DD-PBE0 run on Ba2AlTaO6 in Fm-3m, at 10 GPa finished: theoretical energy gap = 5.58 eV
PBEsol+U run on YTi2Mn3 in P4/mmm finished: theoretical energy gap = 0.00 eV
r²SCANh run on AlBiSe3 in R3m finished: theoretical energy gap = 1.33 eV
r2SCAN run on A15 PtCr3, pressure: 1.5 GPa finished: theoretical energy gap = 0.00 eV